First-principles data

We ran r2SCAN+rVV10 on cubic aluminum (110) on a tetragonal pentavanadium trisilicide (110) substrate and found that its work of separation is 3.21 J/m², its shortest distance across is 2.45 Å and its contact potential is 0.113 eV.